Calculated properties

| formula | symmetry | system | theory | remark | result |
|---|---|---|---|---|---|
| ordered InSe$_{0.75}$S$_{0.25}$ | P3m1, trigonal | - | LDA | - | calculated min. direct gap 0.234 eV |
| TaNbSb2O10 | Pm | - | r2SCAN | doubtful: the result may have an error that comes from the set-up or the analysis | d$_{avg}$ (Sb site to first-shell neighbours) 1.958 angstrom |
| LiWO$_3$ | R$\bar{3}$c, rhombohedral | - | r2SCAN+D3(BJ) | - | formation energy -2.30 eV per atom |
| alpha-aluminum hydride | - | -2.4% biaxial strain in the (0001) plane, other dimensions held | r2SCAN | - | minimum optical phonon frequency ω$_{min}$ at the Γ point (imaginary modes negative) 327.3 cm-1 |